With LDA, we obtain for an ultrathin sheet of Mo2Ti2TeSe7 (remark: doubtful: it includes the strain energy of another functional's geometry) an energy of mixing from TiMoSe4 and TiMoTe4 as such sheets of 2.775 meV/atom.